compound, symmetry, case, method, remark, result
Bi3O2Se3 (001), I4/mmm, -, r2SCAN+rVV10, -, γ_surf 0.27 J/m²
Mn3Hg2O8, C2/m, -, r2SCAN+U, -, net magnetization 0.00 μ_B/atom
half-Heusler PdMgSb, F-43m, -, r2SCAN+rVV10, -, modulus of rigidity 33 GPa; elastic modulus 88 GPa
SnMg22Te24 (100), Amm2, -, r2SCAN, -, γ_surf 0.34 J/m²
AlTaO4, Pbcn, (111) surface, r2SCAN, -, γ_surf 1.49 J/m²
ScLiSe2, R-3m, "neutral point defect v_{Se}, Se-rich", r2SCAN+rVV10, -, formation energy 4.26 eV
Nb2FeCo3O9, P-3, -, r2SCAN+rVV10, -, computed band-gap energy 0.21 eV
ordered BaGe1.5Si0.5O5, P21, -, derived from a search for surface states (r2SCAN), may differ on a face or cut of like energy, surface-to-bulk band gap ratio (semilocal DFT) 100 %